{"compound": "Sc4LiAg3", "space_group": "P4/mmm", "method": "PET-OMAD-S (machine-learned potential)", "lowest optical phonon at the zone centre (negative if imaginary) [cm⁻¹]": 59.72}
{"compound": "Mg3Hg5S7Se", "space_group": "P3m1", "method": "PET-OMat-S (machine-learned potential)", "lowest optical phonon at the zone centre (negative if imaginary) [cm⁻¹]": 15.62}
{"compound": "cubic Pd₃W", "space_group": "Pm3̄n", "method": "EAM (force field)", "lowest optical phonon at the zone centre (negative if imaginary) [cm⁻¹]": 69.67}
{"compound": "cubic CoNi₂Si", "space_group": "F4̄3m", "method": "hybrid DFT (HSE06)", "lowest optical phonon at the zone centre (negative if imaginary) [cm⁻¹]": 202.7}
{"compound": "tetragonal Cl₅Cs₂Tl", "space_group": "I4mm", "method": "PET-OMat-S (machine-learned potential)", "lowest optical phonon at the zone centre (negative if imaginary) [cm⁻¹]": 12.12}
{"compound": "Si2Ge3C", "space_group": "P3m1", "method": "MACE-MPA-0 (machine-learned potential)", "lowest optical phonon at the zone centre (negative if imaginary) [cm⁻¹]": 59.21}
{"compound": "Sc2Ni6B", "space_group": "Fm-3m", "method": "hybrid DFT (HSE06)", "lowest optical phonon at the zone centre (negative if imaginary) [cm⁻¹]": 106.4}
{"compound": "tetragonal O₂Si", "space_group": "I4₁/amd", "system": "started as I41/amd", "method": "DFT-PBEsol", "lowest optical phonon at the zone centre (negative if imaginary) [cm⁻¹]": -29.05, "mean electronic relative permittivity": 1.890, "long-wavelength refractive index (mean over directions)": 1.375, "birefringence (extraordinary less ordinary index)": -0.003, "experimental value": "O2Si (amorphous): electronic permittivity = 2.25, refractive index = 1.46 (glass); O2Si (phase not stated): size of the birefringence = 0.009"}
{"compound": "monoclinic Nb₂NiTaW₄", "space_group": "C2/m", "method": "PET-OMat-S (machine-learned potential)", "lowest optical phonon at the zone centre (negative if imaginary) [cm⁻¹]": 77.36}
{"compound": "monoclinic AgScSe₂", "space_group": "C2/m", "method": "SevenNet-l3i5+D3(BJ) (machine-learned potential)", "lowest optical phonon at the zone centre (negative if imaginary) [cm⁻¹]": 37.12}
{"compound": "UPt", "space_group": "Cmcm", "method": "DFT-PBEsol", "remark": "doubtful: a label or description may not fit the structure that was computed", "lowest optical phonon at the zone centre (negative if imaginary) [cm⁻¹]": 65.21}
{"compound": "monoclinic Cl₄H₂Si₂", "space_group": "P2₁/c", "method": "r2SCAN+rVV10", "lowest optical phonon at the zone centre (negative if imaginary) [cm⁻¹]": 32.45}
{"compound": "orthorhombic CuPo₂Rb₂", "space_group": "Ibam", "method": "PET-MAD-S 1.6 (machine-learned potential)", "lowest optical phonon at the zone centre (negative if imaginary) [cm⁻¹]": 31.00}
{"compound": "orthorhombic Ag₂I₄Mg", "space_group": "Cmmm", "method": "vdW-DF2", "lowest optical phonon at the zone centre (negative if imaginary) [cm⁻¹]": 37.84}
{"compound": "tetragonal AuInSnTe₄", "space_group": "I4̄", "method": "MACE-MPA-0 (machine-learned potential)", "lowest optical phonon at the zone centre (negative if imaginary) [cm⁻¹]": 29.41}
{"compound": "monoclinic Co₂Ni₃Pd₄", "space_group": "C2/m", "method": "EAM (force field)", "lowest optical phonon at the zone centre (negative if imaginary) [cm⁻¹]": 69.19}
{"compound": "rhombohedral Co₂Fe₂Si", "space_group": "R3̄m", "method": "DFT-PBEsol", "lowest optical phonon at the zone centre (negative if imaginary) [cm⁻¹]": 226.4}
{"compound": "Mg3Cu2Hg2P4", "space_group": "P-3m1", "method": "PET-OMat-S (machine-learned potential)", "lowest optical phonon at the zone centre (negative if imaginary) [cm⁻¹]": 18.80}
{"compound": "monoclinic Bi₂O₁₀S₃", "space_group": "C2/c", "method": "MACE-MPA-0 (machine-learned potential)", "lowest optical phonon at the zone centre (negative if imaginary) [cm⁻¹]": 40.19}
{"compound": "C6H5N3OS", "space_group": "P21", "system": "at 6 GPa", "method": "rVV10", "lowest optical phonon at the zone centre (negative if imaginary) [cm⁻¹]": 26.78}
{"compound": "Zr3Pt4P4", "space_group": "I-42m", "method": "DFT-PBEsol", "lowest optical phonon at the zone centre (negative if imaginary) [cm⁻¹]": 55.54}
{"compound": "hexagonal B₂Ni₃Y", "space_group": "P6/mmm", "method": "SevenNet-0 (machine-learned potential)", "lowest optical phonon at the zone centre (negative if imaginary) [cm⁻¹]": 138.0}
{"compound": "monoclinic C₁₀H₄F₃NO₂S", "space_group": "P2₁/c", "system": "at 6 GPa", "method": "HSE06+D3(BJ)", "lowest optical phonon at the zone centre (negative if imaginary) [cm⁻¹]": 27.94}
{"compound": "rhombohedral CdIn₄SSb₄", "space_group": "R3m", "method": "PET-OMat-S (machine-learned potential)", "lowest optical phonon at the zone centre (negative if imaginary) [cm⁻¹]": 20.20}
{"compound": "InGaAl8As4P6", "space_group": "Pm", "method": "DFT-PBEsol", "lowest optical phonon at the zone centre (negative if imaginary) [cm⁻¹]": 49.25, "onset of strong absorption (10 per μm) [eV]": 2.756, "reflectance at 589 nm [%]": 32.37, "refractive index at 589 nm": 3.639, "extinction coefficient at 589 nm": 0.038, "refractive index at 193 nm": 1.168}
{"compound": "tetragonal OSbTe", "space_group": "I4/mmm", "method": "SevenNet-l3i5 (machine-learned potential)", "lowest optical phonon at the zone centre (negative if imaginary) [cm⁻¹]": -69.90}
{"compound": "trigonal Cu₂LaMgSb₂", "space_group": "P3̄m1", "method": "PET-OMat-S (machine-learned potential)", "lowest optical phonon at the zone centre (negative if imaginary) [cm⁻¹]": 33.33}
{"compound": "Ba4Li8SnBiAs6", "space_group": "I-42m", "method": "PET-OMat-S (machine-learned potential)", "lowest optical phonon at the zone centre (negative if imaginary) [cm⁻¹]": -83.97}
{"compound": "tetragonal Al₃Co₃W₂", "space_group": "P4mm", "method": "EAM (force field)", "remark": "doubtful: it relaxed to a cell whose proportions differ from the given one's by over 8%", "lowest optical phonon at the zone centre (negative if imaginary) [cm⁻¹]": 102.9}
{"compound": "monoclinic IrSe₄Sn", "space_group": "P2/m", "method": "rVV10", "lowest optical phonon at the zone centre (negative if imaginary) [cm⁻¹]": 76.76}
{"compound": "CaNbB4", "space_group": "P6/mmm", "method": "DFT (r2SCAN)", "lowest optical phonon at the zone centre (negative if imaginary) [cm⁻¹]": 207.0}
{"compound": "cubic Cu₂LuMg", "space_group": "Fm3̄m", "method": "DFT-PBEsol", "lowest optical phonon at the zone centre (negative if imaginary) [cm⁻¹]": 94.94}